Computed values

According to LDA, wurtzite aluminum arsenide (space group P63mc) (under uniaxial strain of +1.5% in the [1-100] direction) has a mean transverse strain of -0.376 %.
At the r²SCAN level, NaBiZr2O6 (space group R3) shows a density of 6.204 g/cm³, a mean distance to the nearest neighbour of 2.116 Å, a lattice constant a of 5.731 Å, a lattice constant c of 14.41 Å and a mean distance from the Zr site to its first shell of neighbours of 2.081 Å.
At the HSE level, a two-dimensional (2D) nanosheet of tin diselenide (in-plane strain: +1.5%, biaxial) shows an electron affinity of 5.1 eV.
In experiments on unstrained ZnS (phase not stated), the hole mass is 0.58 m_e. At the GGA-PBEsol level, 15R-zinc sulfide (applied [1-100]–[0001] shear of +3.38%) shows a hole mass (harmonic mean over directions) of 0.419 m_e, an energy relative to the unstrained cell of 2.035 meV/atom and a shear stress of 0.999 GPa.
According to GGA-PBEsol, PtCoGeSi (space group Pm) ((100)-plane biaxial strain: +1.5%) has a density of states within about 0.2 eV of the Fermi level of 0.208 states/eV per atom, an energy relative to the unstrained cell of 4.705 meV/atom and a mean in-plane stress, positive in tension of 3.887 GPa.
At the r²SCAN level, Ta3NbN4O4 (space group Cm) ((001)-plane biaxial strain: +2%) shows a volume of 14 Å³/atom.
According to LDA+U, marcasite-type iron diselenide ((010)-plane biaxial strain: -1%) has an energy relative to the unstrained cell of 3.362 meV/atom and a mean in-plane stress, positive in tension of -3.302 GPa.
According to GGA-PBEsol, a two-dimensional (2D) nanosheet of Bi4Sb2Te9 has a lattice constant a of 4.306 Å, a lattice constant b of 22.41 Å, a mean distance to the nearest neighbour of 3.039 Å, a height between the outermost atoms of 7.504 Å, a shortest distance from Te to its first shell of neighbours of 2.964 Å and a longest distance from Te to its first shell of neighbours of 3.232 Å.